Calculated properties

Q: What does r2SCAN+rVV10 give for Pb2ZrTiO6(110) [perovskite (100)] covered by Bi2Al4O9(001)?
A: The work of separation is 1.01 J/m², the shortest distance across is 2.11 Å and the interface dipole is -0.06 eV.